Simulation summary

4H-SiC (P63mc), interstitial Rh, 4H polytype, charge 0, spin 1/2, about C1 symmetry, nucleus: C with 4 Si at 1.86 to 1.89 Å, 2.74 Å from the atom with the most spin by DFT-HSE06 → isotropic ¹³C hyperfine coupling a 16.5 MHz, axial ¹³C hyperfine coupling b (A∥ = a + 2b) 2.57 MHz, net spin on the atom (in its Voronoi cell) 0.023 electrons, net s spin on the atom (in its PAW sphere) 0.003 electrons, net p spin on the atom (in its PAW sphere) 0.012 electrons
ZrCp(NMe2)3 adsorbed on GaN(0001), with NH2 on three in four of the top Ga atoms and NH3 on the rest, molecular adsorption, coverage 0.95 nm⁻² by HSE06-D3//r2SCAN+rVV10 (remark: not checked against measurements; the slab has an unscreened polarization field) → adsorption energy (negative if bound) -0.82 eV